Simulation summary

formula, symmetry, case, theory, result
orthorhombic WP, -, "(100) surface plane, 11.4 Å slab", DFT (PBE), average DOS within approximately ±0.2 eV of the Fermi level 0.486 states/eV per atom
rhombohedral ZrVC2, R-3m, -, DFT (r2SCAN), formation enthalpy -0.72 eV/atom